{"formula": "orthorhombic Ge₄MoW", "sg": "Cmmm, no. 65", "xc": "HSE06", "remark": "without LO-TO splitting", "highest zone-center phonon [cm-1]": 280}
{"formula": "monoclinic SSnTe", "sg": "C2/m, no. 12", "xc": "r2SCAN+rVV10", "density of states within about 0.2 eV of the Fermi level [states/eV per atom]": 0.162}